DFT results

According to r2SCAN-D4//ωB97X-D3(BJ), the gas-phase dissociative electron attachment e⁻ + Ru(allyl)2(CO) → Ru(allyl)(CO) + allyl⁻ (remark: not checked against measurements) has a thermochemical threshold at 0 K of 2.49 eV.

At the PBE0-D3(BJ)//ωB97X-D3(BJ) level, dissociative electron capture by gaseous NiPr to give (CH₃)₂CN⁻ and atomic hydrogen (parent molecule: isopropylnitrene) (remark: not checked against measurements) shows a thermochemical threshold at 0 K of 0.82 eV.

At the CCSD(T)//ωB97X-D3(BJ) level, dissociative electron attachment to gas-phase CH₂FCHF₂ giving CH₂FCF₂⁻ (a weakly bound complex of fragments) + H (parent molecule: 1,1,2-trifluoroethane) (remark: not checked against measurements) shows a thermochemical threshold at 0 K of 2.07 eV.

At the PBE0-D3(BJ)//ωB97X-D3(BJ) level, the gas-phase dissociative electron attachment e⁻ + PtO2 → PtO⁻ + O (remark: not checked against measurements) shows a thermochemical threshold at 0 K of 2.39 eV.

According to PBE0-D3(BJ)//ωB97X-D3(BJ), the reaction CHF₂CN(g) + e⁻ → CHF₂⁺(g) + CN⁻(g) + e⁻ (parent molecule: difluoroacetonitrile) (remark: not checked against measurements) has a thermochemical threshold at 0 K of 9.75 eV.

According to r2SCAN-D4//ωB97X-D3(BJ), the gas-phase dissociative ionization e⁻ + Ti(OH)4 → Ti(OH)3 + OH⁺ + 2 e⁻ (remark: not checked against measurements) has a thermochemical threshold at 0 K of 17.66 eV.

According to ωB97M-V//ωB97X-D3(BJ), the gas-phase dissociative ionization e⁻ + SiMeF → SiMe + F⁺ + 2 e⁻ (remark: not checked against measurements) has a thermochemical threshold at 0 K of 23.82 eV.

According to r2SCAN-D4//ωB97X-D3(BJ), the gas-phase dissociative electron attachment e⁻ + IrMeF3 → IrMeF2 + F⁻ (remark: not checked against measurements; a ground state's spin is unsure) has a thermochemical threshold at 0 K of -0.14 eV.

According to r2SCAN-D4//ωB97X-D3(BJ), the gas-phase dissociative electron attachment e⁻ + SiMe3(OH) → SiMe3⁻ + OH (remark: not checked against measurements) has a thermochemical threshold at 0 K of 4.67 eV.

According to PBE0-D3(BJ)//ωB97X-D3(BJ), the gas-phase dissociative ionization e⁻ + Nb(NtBu)H2 → Nb(NtBu)H⁺ + H + 2 e⁻ (remark: not checked against measurements) has a thermochemical threshold at 0 K of 9.41 eV.

At the B2GP-PLYP-D3(BJ)//ωB97X-D3(BJ) level, the gas-phase dissociative electron attachment e⁻ + TiCpH → TiH⁻ + Cp (remark: not checked against measurements) shows a thermochemical threshold at 0 K of 3.87 eV.

At the B2GP-PLYP-D3(BJ)//ωB97X-D3(BJ) level, the gas-phase dissociative electron attachment e⁻ + HfCl3(NiPr2) → HfCl2(NiPr2) + Cl⁻ (remark: not checked against measurements) shows a thermochemical threshold at 0 K of 1.94 eV.